| Crystal | Case | Theory | Remark | Result |
|---|---|---|---|---|
| InN(000-1) with adsorbed H | reaction SiH2(g) + H* → SiH3* (insertion in a surface bond) at a surface N atom, 0.75 ML H coverage, 1.30 nm² surface cell | HSE06-D3(BJ)//r2SCAN+rVV10 | not checked against measurements; a higher saddle may lie on the way; a lower path may exist | barrier height referenced to the adsorbed state 3.68 eV; reverse barrier 3.25 eV |
| hydroxylated α-cristobalite SiO2(101) (single silanols, 4.9 OH/nm²) | reaction Zr-O-H* + Ti(OMe)4 → Zr-O-Ti(OMe)3* + MeOH (next cycle's ligand exchange; following O-H* + ZrCl4 → O-ZrCl3* + HCl and then O-ZrCl3* + H2O → O-ZrCl2(OH)* + HCl and then O-ZrCl2(OH)* + H2O → O-ZrCl(OH)2* + HCl and then O-ZrCl(OH)2* + H2O → O-Zr(OH)3* + HCl; the grafted Zr is bonded to one O and one OH of the surface), 1.63 nm² surface cell | r2SCAN+rVV10 | this method missed its lab check on barriers | E_act (adsorbed reactants → TS) 0.86 eV; barrier height measured from the separated reactants -1.31 eV; backward activation energy from the adsorbed product complex 0.80 eV; maximum rise in energy from any state to a later one on the full reaction and desorption profile 1.33 eV |
| NH2/H-terminated Si(100)-(2×1) (one of each per dimer, all NH2 on one side of the row) | etch step (*Si)2(*SiH)Si(NH2) + HF(g) + H2O(g) → (*Si)2SiF(NH2) + *SiH2 + H2O(g) (HF breaking the Si-Si dimer bond, with H2O as the proton's relay), 1.18 nm² supercell | RPBE//r2SCAN+rVV10 | r2SCAN+rVV10 missed its lab check on barriers | E_act (adsorbed reactants → TS) 2.11 eV |
| chlorine-covered silicon (001)-2×1 surface with its in-plane lattice parameter changed by −3.0% | reaction Ge (second layer) + Si (top layer) → Ge (top layer) + Si (second layer) (direct exchange between the top two layers; the two bonded atoms swap places directly, with no adatom or vacancy to help), surface cell area 2.22 nm² | HSE06-D3(BJ)//r2SCAN+rVV10 | not checked against measurements; a structure isn't fully relaxed | Ea,fwd, largest local-minimum-to-saddle rise 3.46 eV; reverse activation energy, taken as the largest rise from a minimum to a saddle point 3.13 eV |
| amorphous Zr2Al2O7 | reaction Zr-O + H2 → Zr-H + H-O of one molecule with one Zr-O bond, at one 2 Å bond picked for a low product, with the attacked Zr bonded to 6 O, and the leaving O to 3 Zr at angles of 103° and 126° to the bond | rev-vdW-DF2 on r2SCAN+rVV10 geometries | barely checked against measurements; a learned potential made the glass; other bonds change too; probably about 0.2 eV too low, to judge by coupled cluster on molecules; the search is unsure in glasses with a metal; includes the molecule's move from another atom, where it may react more easily; the attacked bond doesn't fully break | transition-state energy above the molecule's lowest state beside the bond 0.56 eV |
| clean (110) surface of GaAs | reaction AsH3(g) → AsH2* + H* (dissociative adsorption; AsH2 goes to the Al atom and H to the As atom) at two bonded surface atoms (bare Al and bare As), surface cell area 1.35 nm² | ωB97M-V//r2SCAN+rVV10 | r2SCAN+rVV10 missed its lab check on barriers; a higher saddle may lie on the way | barrier height referenced to the adsorbed state 1.42 eV; ETS − E(separated reactants) 0.61 eV; reverse barrier 0.94 eV |
| pristine GaP(110) | reaction SbH3(g) → SbH2* + H* (dissociative adsorption; SbH2 goes to the Ga atom and H to the P atom) at two bonded surface atoms (bare Ga and bare P), 1.25 nm² surface cell | rev-vdW-DF2//r2SCAN+rVV10 | r2SCAN+rVV10 missed its lab check on barriers | E_act (adsorbed reactants → TS) 0.98 eV; barrier height measured from the separated reactants 0.33 eV; reverse barrier 1.39 eV |
| Ti(0001) with a terrace Br density of 0.8 per nm² | etch step *TiBr + *Br → TiBr2(g) (the Ti is an adatom, and takes Br from the terrace), surface unit cell of 1.19 nm² | rev-vdW-DF2//r2SCAN+rVV10 | not checked against measurements; a higher saddle may lie on the way; a lower path may exist; its electronic state is in doubt; other bonds change too; r2SCAN+rVV10's magnetism here may be an artefact | activation energy 0.18 eV; backward barrier from the adsorbed product state 0.11 eV |
| hydrogen-terminated diamond(100) (2×1), a single H on every dimer atom | etch step (*C)2(*CH)CH + Cl(g) → (*C)2(*CH)C• + HCl(g) (Cl• taking H), surface unit cell of 1.01 nm² | r2SCAN+rVV10 | this method missed its lab check on barriers; no saddle was found; semilocal DFT tends to lower or remove radicals' barriers; the gas has taken charge in one state, which semilocal DFT tends to put too low | E(TS) − E(adsorbed state) 0.91 eV |
| AlF3/α-AlF3(01-12) with one AlF3 unit added | ligand transfer F* + BCl3 → Cl* + BFCl2, which hands Cl to the added Al atom (originally bonded to 5 F; already with 1 Cl in place of as many F), surface unit cell of 1.92 nm² | rev-vdW-DF2//r2SCAN+rVV10 | r2SCAN+rVV10 missed its lab check on barriers; a higher saddle may lie on the way; the barrier may be largely the molecule's release from another site; the saddle may be that of another motion | E(TS) − E(adsorbed state) 1.26 eV; ETS − E_separated reactants 0.42 eV; backward barrier from the adsorbed product state 0.96 eV; effective activation energy Ea,eff (largest uphill climb from any state to a later one, desorption included) 1.26 eV |
| α-Al2O3(0001) bearing 15.3 bridging OH per nm² (hydroxylated) | reaction O-H* + Sn(OMe)4 → O-Sn(OMe)3* + MeOH (first ligand exchange), 1.37 nm² surface cell | r2SCAN+rVV10 | this method missed its lab check on barriers | E_act (adsorbed reactants → TS) 0.31 eV; barrier height measured from the separated reactants -1.79 eV; backward activation energy from the adsorbed product complex 0.31 eV |
| Hf2Si2O5N2 (amorphous) | reaction Hf-N + H2 → Hf-H + H-N of one molecule with one Hf-N bond, scission of one typical 2.22 Å bond, first shell of attacked Hf: 3 O + 4 N, of departing N: 4 Hf, Hf–N–Hf angles involving this bond 94°, 112° and 113° | r2SCAN on r2SCAN+rVV10 geometries | barely checked against measurements; a learned potential made the glass; other bonds change too; probably about 0.2 eV too low, to judge by coupled cluster on molecules; the search is unsure in glasses with a metal; the attacked bond doesn't fully break | transition-state energy above the molecule's lowest state beside the bond 1.94 eV |
| (0001) surface of β-Si3N4 covered with NH2 (6.0 nm⁻²) and NH (6.0 nm⁻²) | reaction Al-N-H* + SiH2I2 → Al-N-SiH2I* + HI (next cycle's ligand exchange; following N-H* + AlMe3 → N-AlMe2* + CH4 and then N-AlMe2* + NH3 → N-AlMe(NH2)* + CH4 and then N-AlMe(NH2)* + NH3 → N-Al(NH2)2* + CH4; the grafted Al is bonded to one N and two NH2 of the surface), 1.50 nm² surface cell | HSE06-D3(BJ)//r2SCAN+rVV10 | r2SCAN+rVV10 missed its lab check on barriers; a barrierless path may exist; a higher saddle may lie on the way; the saddle covers only a later part of the step | E_act (adsorbed reactants → TS) 0.68 eV; barrier height measured from the separated reactants -1.22 eV; maximum rise in energy from any state to a later one on the full reaction and desorption profile 1.61 eV |
| bare ZnS(110) of the F4̄3m zinc-blende polymorph | etch step *ZnBr + HBr(g) → *ZnBr-Br + H (on 1 S), where Br is shared with Zn (HBr splitting its H-Br bond; once the site has reacted with 1 HBr), surface unit cell of 1.22 nm² | HSE06-D3(BJ)//r2SCAN+rVV10 | not checked against measurements; a higher saddle may lie on the way; the saddle covers only a later part of the step | barrier height measured from the initial state of the reaction path 0.51 eV; ETS − E_separated reactants -0.51 eV |
| bare AlN(10-10) | reaction N2H4 → NHNH2* + H* (dissociative adsorption), 0.93 nm² cell | RPBE//r2SCAN+rVV10 | r2SCAN+rVV10 missed its lab check on barriers | barrier height referenced to the adsorbed state 0.06 eV; ETS − E(separated reactants) -1.70 eV; reverse barrier 0.70 eV |
| CaMgSi2O6 (amorphous) | reaction Si-O + NH3 → Si-NH2 + H-O of one molecule with one Si-O bond, bond with min. ETS among those tested | PBE0-D3(BJ) on r2SCAN+rVV10 geometries | barely checked against measurements; a learned potential made the glass; probably about 0.2 eV too low, to judge by coupled cluster on molecules; the search is unsure in glasses with a metal; includes the molecule's move from another atom, where it may react more easily | transition-state energy above the molecule's lowest state beside the bond 0.66 eV |
| clean GaAs(110) | reaction Ga(CH3)3(g) → Ga(CH3)2* + CH3* (dissociative adsorption; Ga(CH3)2 goes to the Sb atom and CH3 to the Ga atom) at two bonded surface atoms (bare Ga and bare Sb), 1.35 nm² cell | HSE06-D3(BJ)//r2SCAN+rVV10 | r2SCAN+rVV10 missed its lab check on barriers | barrier height referenced to the adsorbed state 0.24 eV; ETS − E(separated reactants) -0.79 eV; reverse barrier 0.65 eV; effective energy barrier (largest climb from any state to any later state on the path) 0.24 eV |
| bare A face of GaAs(111) reconstructed with 2×2 periodicity | reaction Ga(CH3)3(g) → Ga(CH3)2* + CH3* (dissociative adsorption; Ga(CH3)2 goes to the As atom and CH3 to the Ga atom) at two bonded surface atoms (bare Ga and bare As), surface cell area 1.66 nm² | r2SCAN+rVV10 | this method missed its lab check on barriers | barrier height referenced to the adsorbed state 0.04 eV; ETS − E(separated reactants) -0.63 eV; reverse barrier 0.60 eV; effective energy barrier (largest climb from any state to any later state on the path) 0.04 eV |
| 2×2 adatom structure of clean Ge(111) | reaction BCl3(g) → BCl2* + Cl* (dissociative adsorption; BCl2 goes to the Ge rest atom and Cl to the Ge adatom) at an adatom and the nearest rest atom (bare Ge and bare Ge), surface cell area 1.66 nm² | HSE06-D3(BJ)//r2SCAN+rVV10 | r2SCAN+rVV10 missed its lab check on barriers | barrier height referenced to the adsorbed state 0.44 eV; ETS − E(separated reactants) -0.74 eV; reverse barrier 0.42 eV |
| H-covered 3C-SiC(001) 2×1 surface | reaction SiHCl(g) + H* → SiH2Cl* (insertion in a surface bond) at a surface Si atom, surface cell area 1.52 nm² | HSE06-D3(BJ)//r2SCAN+rVV10 | not checked against measurements | barrier height referenced to the adsorbed state 0.19 eV; ETS − E(separated reactants) -0.76 eV; reverse barrier 1.59 eV |
| hydroxylated bixbyite Y2O3(111), with 3.1 bridging OH per nm² | etch step *Y + *OH + HF(g) + H2O(g) → *Y-F + H2O(g) + H2O(g) (HF turning OH into H2O, with H2O as the proton's relay), surface unit cell of 1.94 nm² | r2SCAN+rVV10 | not checked against measurements; a lower path may exist | E(TS) − E(adsorbed state) 0.36 eV; ETS − E_separated reactants -1.20 eV; backward barrier from the adsorbed product state 1.30 eV |
| Si4O5N2 (amorphous) | reaction Si-N + HBr → Si-Br + H-N of one molecule with one Si-N bond, bond with min. ETS among those tested | r2SCAN+rVV10 | barely checked against measurements; a learned potential made the glass; probably about 0.2 eV too low, to judge by coupled cluster on molecules; the attacked bond doesn't fully break | transition-state energy above the molecule's lowest state beside the bond 0.22 eV |
| amorphous InGaZnO4 | reaction Ga-O + NH3 → Ga-NH2 + H-O of one molecule with one Ga-O bond, at the bond with the lowest transition state found | rev-vdW-DF2 on r2SCAN+rVV10 geometries | barely checked against measurements; a learned potential made the glass; probably about 0.2 eV too low, to judge by coupled cluster on molecules; the search is unsure in glasses with a metal; includes the molecule's move from another atom, where it may react more easily | transition-state energy above the molecule's lowest state beside the bond 1.03 eV |
| Ta(110) with 7.3 F per nm² on its terrace | etch step *TaF2 + *F → TaF3(g) (the Ta is an adatom, and takes F from the terrace), 1.23 nm² cell | rev-vdW-DF2//r2SCAN+rVV10 | not checked against measurements | activation energy 0.94 eV; backward barrier from an intermediate 0.51 eV |